First-principles data

Task: estimate the r²SCAN result for cristobalite-type PNO [I212121] (remark: without LO-TO splitting).
Answer: highest optical phonon frequency at Γ 1293 cm-1

Task: estimate the GGA-PBEsol result for δ-NbNi3 (ε_[010] = +1%, uniaxial) (remark: without LO-TO splitting).
Answer: highest optical phonon frequency at Γ 268 cm-1

Q: What does r²SCAN give for VCo2Zn [P4/mmm] (+4.5% shear strain between [110] and [001]) (remark: without LO-TO splitting)?
A: The highest optical phonon frequency at Γ is 296 cm-1.

Q: What does SevenNet-0 (machine-learned potential) give for TbSCl [P4/nmm] (remark: without LO-TO splitting)?
A: The highest optical phonon frequency at Γ is 301 cm-1.

Task: estimate the MACE-MPA-0+D3(BJ) (machine-learned potential) result for 2-MnP4 ((010) in-plane biaxial strain of +2%, no out-of-plane cell relaxation) (remark: without LO-TO splitting).
Answer: highest optical phonon frequency at Γ 442 cm-1

Task: estimate the r²SCAN result for ordered NiSn1.25Ge0.75 [P-43m] (ε_[001] = +1.6%, uniaxial) (remark: without LO-TO splitting).
Answer: highest optical phonon frequency at Γ 216 cm-1

Q: What does GGA-PBEsol give for ordered Ga0.5Al0.5N [P-4m2] (pressurized to 5 GPa) (remark: without LO-TO splitting)?
A: The highest optical phonon frequency at Γ is 788 cm-1.

Task: estimate the GGA-PBEsol result for AlInGa2Sb3As [Cm] (remark: without LO-TO splitting).
Answer: highest optical phonon frequency at Γ 334 cm-1

Task: estimate the PET-OMat-S (machine-learned potential) result for LaPdP [F-43m] (remark: without LO-TO splitting).
Answer: highest optical phonon frequency at Γ 179 cm-1

Task: estimate the HSE result for NaAg4Br5 [I4/mmm] (biaxially strained by -0.8% in the (001) plane) (remark: without LO-TO splitting).
Answer: highest optical phonon frequency at Γ 164 cm-1

Task: estimate the rVV10 result for Bi3SbS4Br4 [P1] ((100) in-plane biaxial strain of +2.4%, no out-of-plane cell relaxation) (remark: without LO-TO splitting).
Answer: highest optical phonon frequency at Γ 291 cm-1

Q: What does r²SCAN give for MnP-type VS ((001) in-plane biaxial strain of +1%, no out-of-plane cell relaxation) (remark: without LO-TO splitting)?
A: The highest optical phonon frequency at Γ is 394 cm-1.

Task: estimate the r²SCAN result for NaSrInF6 [P312] (at 2.5 GPa) (remark: without LO-TO splitting).
Answer: highest optical phonon frequency at Γ 515 cm-1

Task: estimate the PET-OMAD-S (machine-learned potential) result for InAl2GaP2Sb2 [Pm] (remark: without LO-TO splitting).
Answer: highest optical phonon frequency at Γ 424 cm-1

Task: estimate the PET-MAD-S 1.6 (machine-learned potential) result for LaAuSb [P3m1] (remark: without LO-TO splitting).
Answer: highest optical phonon frequency at Γ 144 cm-1

Q: What does GGA-PBEsol give for CuAlTe2 [I-42d] (biaxially strained by -0.8% in the (001) plane) (remark: without LO-TO splitting)?
A: The highest optical phonon frequency at Γ is 320 cm-1.

Task: estimate the GGA-PBEsol result for ordered Hg0.2Zn0.8S [I-4] (biaxially strained by +1.6% in the (001) plane) (remark: without LO-TO splitting).
Answer: highest optical phonon frequency at Γ 320 cm-1

Task: estimate the MACE-MPA-0 (machine-learned potential) result for Zr6ScGa2C3 [C2/m] (remark: without LO-TO splitting).
Answer: highest optical phonon frequency at Γ 532 cm-1

Q: What does r²SCAN give for CsTe [Pbam] (remark: without LO-TO splitting)?
A: The highest optical phonon frequency at Γ is 173 cm-1.

Q: What does CHGNet 0.3.0 (machine-learned potential) give for VPt [P21/m] (on the lattice of VNi) (remark: without LO-TO splitting)?
A: The highest optical phonon frequency at Γ is 322 cm-1.

Q: What does PET-MAD-S 1.6 (machine-learned potential) give for SnHg2Zn2Te5 [R3m] (remark: without LO-TO splitting)?
A: The highest optical phonon frequency at Γ is 175 cm-1.

Task: estimate the r²SCAN result for SbAl3As4 [P3m1] (remark: without LO-TO splitting).
Answer: highest optical phonon frequency at Γ 362 cm-1

Task: estimate the rigid-ion Morse (force field) result for LiScSn2O6 [R3] (+2.4% uniaxial strain along [0001], other dimensions held) (remark: without LO-TO splitting).
Answer: highest optical phonon frequency at Γ 766 cm-1

Task: estimate the BEEF-vdW result for K2CaZrS4 [P2/m] (remark: without LO-TO splitting).
Answer: highest optical phonon frequency at Γ 298 cm-1